Simulation summary

[r2SCAN+rVV10] Mg2VSe4F (#11): crystallographic density D_x = 4.43 g/cc, E_coh = 3.98 eV atom⁻¹, DOS at E_F = 0.273 per eV per atom
[r2SCAN meta-GGA] TiWSn2 (P-3m1): crystallographic density D_x = 8.08 g/cc, energy above the convex hull of competing phases = 104 meV/atom, E_coh = 4.88 eV atom⁻¹, DOS at E_F = 0.32 per eV per atom
[r2SCAN meta-GGA] RbHgO (#139): crystallographic density D_x = 6.07 g/cc, E_coh = 2.26 eV atom⁻¹
[r2SCAN+rVV10] AgAuCF6 (#1): crystallographic density D_x = 5.39 g/cc, energy above the convex hull of competing phases = 120 meV/atom, E_coh = 3.70 eV atom⁻¹
[r2SCAN meta-GGA] V2CrAl (F-43m): crystallographic density D_x = 5.30 g/cc, energy above the convex hull of competing phases = 73 meV/atom, E_coh = 4.26 eV atom⁻¹, DOS at E_F = 0.59 per eV per atom
[r2SCAN meta-GGA] NiSi3 (P-3m1): crystallographic density D_x = 3.99 g/cc, energy above the convex hull of competing phases = 7 meV/atom, E_coh = 4.92 eV atom⁻¹, DOS at E_F = 0.20 per eV per atom
[r2SCAN meta-GGA] Ti5Ge (#194): crystallographic density D_x = 5.18 g/cc, energy above the convex hull of competing phases = 117 meV/atom, E_coh = 4.77 eV atom⁻¹, DOS at E_F = 0.86 per eV per atom
[r2SCAN meta-GGA] YMn3O5 (#160): crystallographic density D_x = 4.81 g/cc, energy above the convex hull of competing phases = 27 meV/atom, E_coh = 5.62 eV atom⁻¹
[r2SCAN+rVV10] Mn3SiSe5 (P21): crystallographic density D_x = 4.36 g/cc, energy above the convex hull of competing phases = 33 meV/atom, E_coh = 3.95 eV atom⁻¹
[r2SCAN+rVV10] LiTlS2 (P-3m1): crystallographic density D_x = 5.79 g/cc, energy above the convex hull of competing phases = 84 meV/atom, E_coh = 3.18 eV atom⁻¹
[r2SCAN+rVV10] Sc2Te3 (Immm): crystallographic density D_x = 5.23 g/cc, E_coh = 4.59 eV atom⁻¹; vs experiment: Sc2Te3 (hexagonal): density = 5.29 g/cm³ (298 K); Sc2Te3 (phase not stated): cohesive energy = 4.38 eV per atom (heats of formation)
[r2SCAN meta-GGA] V2Mn2Fe2GeSi4 (#72): crystallographic density D_x = 6.25 g/cc, energy above the convex hull of competing phases = 69 meV/atom, E_coh = 4.66 eV atom⁻¹, DOS at E_F = 0.64 per eV per atom